Calculated properties

Task: estimate the r²SCAN result for rock-salt NaF (space group Fm-3m, No. 225) (element: Na).
Answer: average binding energy of interstitial Na -0.50 eV per atom, average Na insertion potential vs. Na metal -0.50 V, volume increase of the Na-filled structure relative to the unfilled host 194.2 % and E_hull of the Na-filled phase (that phase excluded from the hull) 165 meV/atom